First-principles data

1. PdV2S2Se4 in C2/m, No. 12, neutral Pd-on-S antisite, 27-atom cell: r2SCAN+rVV10 density of states within about 0.4 eV of the Fermi energy 0.296 states/eV per atom
2. CaY4Pt5 in P4/mmm, No. 123: DFT (PBEsol) average volume per atom 20.6 Å³/atom
3. Ti6BP2 in P-62m, No. 189: DFT (r2SCAN) density of states within about 0.4 eV of the Fermi energy 0.417 states/eV per atom
4. Sn2SiGeN4 in Cm, No. 8: DFT (r2SCAN) avg. distance from Ge to its 4 NNs 1.876 Å, avg. distance from Si to its 4 NNs 1.764 Å
5. Ba3HfTi2O9 in P-3m1, No. 164, neutral Ba vacancy (site 2 of 2), 30-atom cell: hybrid DFT (HSE06) (remark: doubtful: the moment doesn't fit the electron count, so bands are partly filled on this k-mesh) calculated largest gap near E_F 2.279 eV, calculated gap between the highest occupied and lowest unoccupied levels 0.000 eV, total magnetization of the cell 1 Bohr magnetons, maximum local spin moment 0.376 Bohr magnetons
6. Y2TeS in P63/mmc, No. 194, (11-20) slab, 10.0 Å film: r2SCAN+SOC (remark: doubtful: it includes the strain energy of another functional's geometry) E_surf 1.00 J/m2
7. LuInI6 in C2, No. 5, freestanding sheet, 2 layers: HSE06+D3 (remark: doubtful) effective mass of electrons 0.77 mₑ
8. CaMg5Ag2 in Immm, (010) surface, 8.7 Å film: optB88-vdW (remark: doubtful) density of states within about 0.2 eV of the Fermi energy 0.571 states/eV per atom
9. BaAgGa3 in I4mm, No. 107, neutral Ba vacancy, 25-atom cell, from the pure elements: DFT (PBEsol) (remark: doubtful) formation energy E_f 3.52 eV
10. In2Al8As5Sb5 in P1, P substituting for As (site 2 of 5), 1 in 10: hybrid DFT (HSE06) calculated largest gap near E_F 1.002 eV, calculated gap between the highest occupied and lowest unoccupied levels 1.002 eV
11. In2Sb4Se4Te5 in Cm, No. 8, freestanding sheet, 2 layers: HSEsol VBM depth below vacuum 5.45 eV
12. β-YPS in C2/m, No. 12, Ag on the Si site, 1 in 6: r2SCAN+D3(BJ) total magnetization of the cell 1 Bohr magnetons, maximum local spin moment 0.322 Bohr magnetons
13. Sc4ZrRh5 in P4/mmm, No. 123, (1 0 1) slab, 12.4 Å film: hybrid DFT (HSE06) vacuum work function 3.39 eV
14. Ga6Se5S in Cm, No. 8: r2SCAN+D3(BJ) mean interlayer d-spacing 8.006 Å
15. CdHg3ZnS5 in Cm, No. 8, Ag on the Hg site (site 3 of 3), 1 in 9: r2SCAN+D3(BJ) substitutional energy 0.81 eV
16. BaSrZrS2Te2 in Cmcm, No. 63: hybrid DFT (HSE06) average volume per atom 30.6 Å³/atom
17. Sc4Ir3Ag in R-3m, No. 166, (11-20) slab, 9.1 Å film: hybrid DFT (HSE06) density of states within about 0.2 eV of the Fermi energy 0.462 states/eV per atom
18. CaHf4Zn5 in P4/mmm: PET-OMAD-S (machine-learned potential) Voigt–Reuss–Hill shear modulus 38.47 GPa, isotropic Young's modulus in the Voigt–Reuss–Hill (VRH) scheme 101.4 GPa, C11 112.3 GPa, C12 82.36 GPa, C13 80.78 GPa, C33 122.6 GPa
19. RbLiRhF6 in P312, (11-20) surface, 5.3 Å film: r2SCAN+rVV10 maximum local spin moment 0.576 Bohr magnetons
20. L12 Fe3Ga in Pm-3m, No. 221, Ag on the Fe site, 1 in 24: HSE12 (remark: doubtful: the cells may differ in a second way, such as a distortion that only some of them made, so their differences needn't come from the stated change) density of states within about 0.4 eV of the Fermi energy 0.302 states/eV per atom, spin polarization around the Fermi energy -19.68 %, total magnetization of the cell 67.91 Bohr magnetons, maximum local spin moment 3.269 Bohr magnetons
21. YClBr2 in C2/m, No. 12, freestanding sheet, 2 layers: HSE06+D3(BJ) electron affinity (EA) 3.10 eV
22. In4GaAl3Sb8 in R3m, No. 160, Si on the In site (site 1 of 2), 1 in 8: DFT (LDA) calculated gap between the highest occupied and lowest unoccupied levels 0.000 eV
23. Ag3O in P-31m, neutral Ag vacancy, 24-atom cell: DFT (r2SCAN) density of states within about 0.4 eV of the Fermi energy 0.368 states/eV per atom
24. Cs2AsTe3 in P21/c, No. 14, neutral native Cs interstitial, 24-atom cell, from the pure elements: hybrid DFT (HSE06) (remark: doubtful: it includes the strain energy of another functional's geometry) formation energy E_f -0.08 eV
25. CsHO in Pnma, No. 62, (1 0 0) slab, 11.0 Å film: DFT (r2SCAN) VBM depth below vacuum 3.77 eV
26. Ti2Zn3Al3 in Pmmm, No. 47: DFT (r2SCAN) unit-cell edge length a 3.911 Å, b 3.941 Å, unit-cell parameter c 7.735 Å
27. KH4MnO2Cl3 in P-1, No. 2, neutral native O interstitial, 44-atom cell: DFT (r2SCAN) calculated largest gap near E_F 2.858 eV, calculated gap between the highest occupied and lowest unoccupied levels 2.858 eV
28. CuBiO3 in P21/c, No. 14, (0 0 1) slab, 12.6 Å film: hybrid DFT (HSE06) VBM depth below vacuum 6.30 eV
29. Hf3Zr3B3N2 in Cm, No. 8: DFT (r2SCAN) density of states within about 0.4 eV of the Fermi energy 0.350 states/eV per atom, energy of mixing ΔE_mix (reference states: Zr6B3N2 and Hf6B3N2, both in space group C2/m) 3.355 meV atom⁻¹
30. CoAgCu in C2/m, No. 12, neutral Co vacancy, 36-atom cell, from the pure elements: DFT (PBEsol) formation energy E_f 1.02 eV
31. vanadium(IV) oxyfluoride in Cc, No. 9, Fe on the vanadium site, 1 in 8: hybrid DFT (HSE06) calculated gap between the highest occupied and lowest unoccupied levels 2.080 eV, total magnetization of the cell 11 Bohr magnetons, maximum local spin moment 4.114 Bohr magnetons
32. Sc2GaAlO6 in R-3, No. 148: GW (G0W0 from r2SCAN) calculated band-gap energy 7.16 eV